Crystal & Space group & Case & Functional & Remark & Result \\
\hline
BeCd4S5 & I-4, No. 82 & - & DFT (PBEsol) & - & computed E_gap 1.51 eV \\
Ca2Ni3As & R-3m, No. 166 & - & RPA@r2SCAN & - & formation energy from the elements -0.35 eV/atom \\
copper zinc tin sulfide & Aem2, No. 39 & - & DFT (PBEsol) & - & DOS near E_F (about ±0.4 eV) 0.262 states/eV per atom; ΔE vs. I-4 order 74.22 meV/atom \\
BaAl2TiO6 & R-3, No. 148 & R-3-ordered, unlike-pair fraction 67% & DFT (r2SCAN) & - & mean atomic volume 13.5 A^3/atom \\
BaCaCdSb2 & Cmc2_1, No. 36 & under uniaxial strain of +3% in the [100] direction & DFT (r2SCAN) & - & mean atomic volume 33.9 A^3/atom \\
CoPdPt6Ge4 & Pm, No. 6 & - & hybrid DFT (HSE06) & - & DOS near E_F (about ±0.4 eV) 0.204 states/eV per atom \\
Ta3GeN & Cmcm, No. 63 & - & DFT (PBEsol) & - & DOS near E_F (about ±0.2 eV) 0.439 states/eV per atom \\
Fe2Pt3Ni2 & Cm, No. 8 & - & PET-OMat-S (machine-learned potential) & without LO-TO splitting & highest Γ-point phonon frequency 254 cm^-1 \\
Cd3Zn5S6Te2 & P3m1 & - & Stillinger-Weber (force field) & - & mean atomic volume 23.8 A^3/atom \\
BiInO3 & Pna21 & +1.6% uniaxial strain along [010], other dimensions held & DFT (r2SCAN) & doubtful & direction-averaged hole mass m_h (harmonic mean) 3.057 m₀ \\
Sr3PtAl2InSi2 & Amm2, No. 38 & - & PET-OMAD-S (machine-learned potential) & - & Hill shear modulus 42.31 GPa; Young's modulus E in the Hill approximation 103.6 GPa; Poisson's ratio (Voigt–Reuss–Hill average) 0.225; polycrystalline longitudinal sound velocity 4.609 km s⁻¹; transverse acoustic velocity v_T in polycrystalline form 2.747 km s⁻¹; Debye temperature derived from elastic moduli 320.8 K \\
NiGe2P3 & Cm, No. 8 & in the NiSi2P3 lattice & AM05 & - & DOS near E_F (about ±0.4 eV) 0.252 states/eV per atom \\
KIBr6 & P-1, No. 2 & - & MGGAC & doubtful & average electron effective mass 1.14 m₀ \\
magnesium metatitanate & P4mm, No. 99 & - & rev-vdW-DF2 & doubtful & direction-averaged hole mass m_h (harmonic mean) 1.421 m₀ \\
C18H12F4 & P-1 & -2% uniaxial strain along [010] & HSE06+D3 & - & maximum first-shell C–neighbour separation r_max 1.448 Å; mean transverse normal strain 1.028 % \\
YHf2Al4 & I4/mmm, No. 139 & (001) plane strained biaxially by -1.6% & vdW-DF-C09 & - & DOS near E_F (about ±0.2 eV) 0.783 states/eV per atom \\